Computed values

We ran DFT (PBEsol) on tetragonal Fe1 H1 La1 Si1 (P4/nmm, #129) and found that its mean atomic volume is 15 A^3/atom.
We ran r2SCAN meta-GGA on the (210) facet of cubic B1 Co8 Mn4 Si3 (Pm-3m, #221) and found that its surface energy is 2.4 J/m².